Th3Sn2 (space group P4/mbm); DFT-PBE; E_form: -0.53 eV atom⁻¹
LuMg3 intermetallic (space group P4/nmm, tetragonal); DFT (r2SCAN); E_form: -0.03 eV atom⁻¹
thorium magnesium antimonide (ThMgSb) (space group I4/mmm, tetragonal); DFT-PBE; E_form: -0.57 eV atom⁻¹
ScNi4Pd intermetallic (space group F-43m, cubic); DFT-PBE; E_form: -0.39 eV atom⁻¹
zinc sulfide (ZnS3) (space group P-421m, tetragonal); DFT (r2SCAN); E_form: -0.35 eV atom⁻¹
Ir2InP2 (space group I4/mmm); r²SCAN+rVV10; E_form: -0.32 eV atom⁻¹
Ir2Be intermetallic (space group I4/mmm, tetragonal); DFT-PBE; E_form: -0.30 eV atom⁻¹
YPdPo (space group F-43m); r²SCAN+rVV10; E_form: -0.85 eV atom⁻¹
Zr2PTe2 (space group R-3m, rhombohedral); vdW-DF3-opt2; E_form: -1.16 eV atom⁻¹
ThCr2Si2-type SrPd2Sb2 (space group I4/mmm, tetragonal); r²SCAN+rVV10; E_form: -0.81 eV atom⁻¹
rhodium phosphide (Rh3P2) (space group P-4m2, tetragonal); DFT (r2SCAN); E_form: -0.76 eV atom⁻¹
ruthenium zirconium antimonide (Ru2ZrSb) (space group I4/mmm, tetragonal); DFT (r2SCAN); E_form: -0.49 eV atom⁻¹
lanthanum rhodium silicide (LaRhSi3) (space group I4mm, tetragonal); DFT (r2SCAN); E_form: -0.86 eV atom⁻¹
yttrium bismuth oxide (Y2BiO2) (space group I4/mmm, tetragonal); r²SCAN+rVV10; E_form: -2.99 eV atom⁻¹
potassium palladium platinum germanide (KPdPtGe2) (space group I4mm, tetragonal); r²SCAN+rVV10; E_form: -0.29 eV atom⁻¹
1T'-TaTe2 (space group C2/m); r²SCAN+rVV10; E_form: -0.43 eV atom⁻¹